First-principles data

When SrZn2Sb2 (P-3m1) is calculated with DFT-LDA, the DOS within ~0.2 eV of E_F is 0.045 states/eV per atom.
We ran WC on Ti2CN (P4/mmm) and found that its DOS within ~0.2 eV of E_F is 0.319 states/eV per atom and its average Fermi velocity is 5.932 10⁵ m/s.
When 1T-VS2 is calculated with rVV10, the DOS within ~0.2 eV of E_F is 0.570 states/eV per atom, the average Fermi velocity is 3.073 10⁵ m/s, the spin polarisation in the vicinity of the Fermi level is 2.27 % and the maximum local spin moment is 0.533 Bohr magnetons.
We ran GFN1-xTB (tight binding) on CSi7 (P3m1) (at 6 GPa) and found that its DOS within ~0.2 eV of E_F is 0.058 states/eV per atom.
We ran MS2 on La2CrN2O2 (P-6m2) (at 3 GPa) and found that its DOS within ~0.2 eV of E_F is 0.160 states/eV per atom, its spin polarisation in the vicinity of the Fermi level is 98.50 % and its maximum local spin moment is 2.612 Bohr magnetons.
When PtHg2GaPb2 (R-3m) (shear strain of +4.5% between the [0001] and [11-20] directions) is calculated with GGA-PBEsol, the DOS within ~0.2 eV of E_F is 0.382 states/eV per atom.
When CaAgGaSb2 (P3m1) is calculated with GGA-PBEsol, the DOS within ~0.2 eV of E_F is 0.285 states/eV per atom.
We ran r2SCAN+SOC on HfRh3 (Pm-3m) (-1.2% biaxial strain in the (001) plane) and found that its DOS within ~0.2 eV of E_F is 0.818 states/eV per atom, its average Fermi velocity is 4.546 10⁵ m/s, its E(ε) − E(0) is 5.029 meV per atom and its average of the two in-plane principal stresses (tension taken as positive) is -4.558 GPa.
When W (Fm-3m) is calculated with GGA-PBE (remark: doubtful), the DOS within ~0.2 eV of E_F is 1.300 states/eV per atom.
When ordered LaNiGa1.5Al0.5 (Amm2) (under biaxial strain of -1.5% in the (010) plane) is calculated with GGA-PBE, the DOS within ~0.2 eV of E_F is 0.690 states/eV per atom, the E(ε) − E(0) is 5.649 meV per atom and the average of the two in-plane principal stresses (tension taken as positive) is -2.848 GPa.
We ran GGA-PBE on Hf2TiMoSi4 (Pmm2) and found that its DOS within ~0.2 eV of E_F is 0.649 states/eV per atom.
When Tl2CO (P3m1) is calculated with DFT-LDA, the DOS within ~0.2 eV of E_F is 0.208 states/eV per atom and the average Fermi velocity is 4.928 10⁵ m/s.